When an unsupported (001) nanosheet comprising 6 cationic layers of antipolar Pbca-Hf$_{0.5}$Zr$_{0.5}$O$_{2}$ (indexed on a 10.0 × 5.2 × 5.1 Å cell, Hf and Zr in alternate planes, with 2 × (O replaced by NH) on each face per 53 Å² cell) is calculated with r2SCAN+rVV10 (remark: not checked against measurements), the average bond length in cation layer 1 from the surface (averaged over both surfaces) is 2.074 Å, the average bond length in cation layer 2 from the surface (averaged over both surfaces) is 2.144 Å and the average bond length in cation layer 3 from the surface (averaged over both surfaces) is 2.141 Å.